First-principles data

With r2SCAN, we obtain for monoclinic palladium selenate (PdSeO₄) (space group C2/c) a net magnetic moment μ of 0.00 Bohr magnetons per atom.

With HSE06, we obtain for monoclinic zirconium triselenide (ZrSe₃) (space group P2₁/m) a calculated minimum direct band gap of 1.39 eV.

Calculations on orthorhombic Ni₁₁Zn₂O₁₃ (space group Immm) with r2SCAN+U yield a density ρ of 6.81 g cm⁻³ and a formation energy ΔEcp relative to the most competing phases of 18 meV/atom.

Calculations on rhombohedral scandium carbodiimide (Sc₂(CN₂)₃) (space group R3̄c) with r2SCAN yield a r2SCAN Boltzmann-transport lattice thermal conductivity κl along the best-conducting direction at 300 K of 6.43 W m⁻¹ K⁻¹.

In experiments on CuInS2 (I-42d), the density is 4.75 g/cm³ (chalcopyrite). Calculations on chalcopyrite copper indium sulfide with r2SCAN yield a density ρ of 4.75 g cm⁻³, a formation energy ΔEcp relative to the most competing phases of -42 meV/atom and a cohesive energy of 3.69 eV per atom.

Measurements on Ca(Dy0.5Ta0.5)O3 (alloy, perovskite, P21/c) find a static permittivity of 30 (ceramic, microwave frequency). Calculations on monoclinic TaDyCa₂O₆ (space group P2₁/c) with r2SCANh yield a static relative permittivity of 31.8.

With HSE06, we obtain for tetragonal InCuSiS₄ (space group I4̄) a calculated Eg of 2.72 eV.

Calculations on Sr4Pd5PtP6 (space group Immm) with r2SCAN yield a density ρ of 6.88 g cm⁻³, a formation energy ΔEcp relative to the most competing phases of 24 meV/atom, a cohesive energy of 4.37 eV per atom and a DOS at the Fermi level of 0.31 per eV per atom.

Calculations on tetragonal Al₂CaSiN₄ (space group I4̄2m) (temperature: 300) with HSE06 yield a κL along c at 300 K (HSE06, phonon BTE) of 31.34 W m⁻¹ K⁻¹.

Calculations on tetragonal ordered Cd₀.₅Zn₀.₅Te (space group I4̄2d) (carriers: electrons) with a model fitted to full electron-phonon transport (PBEsol, on bands fitted to HSE06's, with spin-orbit coupling) yield a maximum n-type power factor of 9.3 μW/(cm K²).

Calculations on the (101̄) surface of monoclinic lithium trivanadate (LiV₃O₈) (space group P2₁/m) with r2SCAN yield a valence band maximum below the vacuum level of 7.29 eV.

Calculations on tetragonal Zr₃GeO₈ (space group I4̄2m) with Slack's formula on r2SCAN's elastic constants yield a lattice thermal conductivity estimated with the Slack equation at 300 K of 3.47 W m⁻¹ K⁻¹.

Calculations on the tetragonal Nb₂Pm₃N₆(101) surface (space group I4/mmm) with r2SCAN yield a vacuum work function of 2.75 eV.

With r2SCAN+rVV10, we obtain for orthorhombic GaPrBa₂Se₅ (space group Cmc2₁) a V/N of 30.0 Å³ per atom.

With r2SCAN+rVV10, we obtain for monoclinic SnZnCu₂Te₂Se₂ (space group C2) a calculated Eg of 0.07 eV.

With Boltzmann equation in r2SCAN+U, we obtain for monoclinic cobalt metaphosphate (CoP₂O₆) (space group C2/c) (remark: without scattering by spins) a κL,max/κL,min (r2SCAN+U, 300 K) of 1.37, a r2SCAN+U phonon thermal conductivity at 300 K in the direction of poorest heat conduction of 1.36 W m⁻¹ K⁻¹ and a κl,avg (300 K, phonon BTE, r2SCAN+U) of 1.58 W m⁻¹ K⁻¹.

Calculations on majindeite (Mo₃Mg₂O₈) with r2SCAN+U yield a slope of wavenumber versus pressure for the highest mode at the Brillouin zone centre of 4.32 cm⁻¹ per GPa, a Grüneisen parameter γ of the highest Γ-point mode of 0.88, a dω/dP of the highest Raman-active mode of 4.22 cm⁻¹ per GPa, a lowest mode Grüneisen parameter among Γ-point phonons above 50 cm⁻¹ of 0.31, a bulk modulus B under hydrostatic conditions of 175 GPa and a frequency of the highest optical mode at q = 0 neglecting LO–TO splitting of 853 cm^-1.

Calculations on YNi7O12 (space group Im-3) with r2SCAN yield a max. atomic moment of 0.92 μB, a saturation magnetization of 0.45 T, a magnitude of the spin polarisation of the Fermi-level density of states of 78 % and an energy of the lowest non-ferromagnetic order relative to the ferromagnetic state of 7 meV per magnetic atom.

With r2SCAN+rVV10, we obtain for tetragonal TiSrN₂ (space group P4/nmm) a V/N of 14.4 Å³ per atom.

With r2SCAN+rVV10, we obtain for the rhombohedral BiAlCdTe(101̄4) surface (space group R3m) a surface formation energy of 0.58 J m-2.

Calculations on triclinic V₃O₁₀As (space group P1̄) with Meep, on r2SCAN+U with the gap of HSE06 yield a 365 nm extinction ratio as a wire-grid polarizer of 0.1 dB and a 365 nm transmittance as a wire-grid polarizer of 96 %.

Calculations on the tetragonal In₄La₃Ge(100) surface (space group I4/mcm) with r2SCAN+rVV10 yield a surface formation energy of 1.06 J m-2.

Calculations on rhombohedral Th₃La₅Sb₈ (space group R3̄m) with r2SCAN+rVV10 yield a V/N of 33.6 Å³ per atom.

With perturbation theory (r2SCAN), we obtain for orthorhombic ZrCu₂Tl₂Te₄ (space group C222) a high-frequency dielectric constant used as input to AMSET of 10.6.